DFT results

rev-vdW-DF2 gives the point defect V_Nb⁰ in NbFeSe₄ (space group P6̄m2) (24-atom supercell) an electronic DOS in a window of about ±0.4 eV centered on the Fermi energy of 0.564 states/eV per atom, a spin polarisation near the Fermi level of -11.91 %, a total magnetization of the cell of 5.719 μ_B and a maximum site-projected spin moment of 1.666 μ_B.

rVV10 gives RuTiO₄ (space group Cmmm) an electronic DOS in a window of about ±0.4 eV centered on the Fermi energy of 0.527 states/eV per atom, a spin polarisation near the Fermi level of -40.05 % and a maximum site-projected spin moment of 1.032 μ_B.

rev-vdW-DF2 predicts that the point defect V_Mo⁰ in TaMoS₄ (space group P6̄m2) (24-atom supercell) has an electronic DOS in a window of about ±0.4 eV centered on the Fermi energy of 0.690 states/eV per atom.

DFT-PBEsol predicts that the point defect Cu_Li in Pd₇Li (space group Fm3̄m) (sublattice concentration 1/4) (remark: doubtful) has an electronic DOS in a window of about ±0.4 eV centered on the Fermi energy of 1.177 states/eV per atom.

DFT-r2SCAN gives BiCu₄As₃S₄ (space group Pm) an electronic DOS in a window of about ±0.4 eV centered on the Fermi energy of 0.096 states/eV per atom.

DFT-r2SCAN predicts that a 2D sheet of Sn₃HfTe₈ has an electronic DOS in a window of about ±0.4 eV centered on the Fermi energy of 0.399 states/eV per atom.

DFT-PBEsol gives Mo₂WTaN₄ (space group P2/m) an electronic DOS in a window of about ±0.4 eV centered on the Fermi energy of 0.424 states/eV per atom.

DFT-r2SCAN gives Ni₂Sc (space group Fd3̄m) an electronic DOS in a window of about ±0.4 eV centered on the Fermi energy of 0.783 states/eV per atom.

DFT (LDA) predicts that dinickel germanide (space group P6₃/mmc) has an electronic DOS in a window of about ±0.4 eV centered on the Fermi energy of 0.575 states/eV per atom.

DFT-r2SCAN predicts that YNi2Si2 (space group I4/mmm) has an electronic DOS in a window of about ±0.4 eV centered on the Fermi energy of 0.570 states/eV per atom.

DFT-PBE gives the point defect Zn_Ga (site 3 of 3) in Al₃Ga₃N₅As (space group Cm) (with 11.1% zinc) (remark: doubtful) an electronic DOS in a window of about ±0.4 eV centered on the Fermi energy of 0.024 states/eV per atom.

RPBE gives the point defect C_N (next to 1 Sc and 5 Ti) in Ti₃ScN₄ (space group Cmmm) (with 25% carbon) an electronic DOS in a window of about ±0.4 eV centered on the Fermi energy of 0.310 states/eV per atom.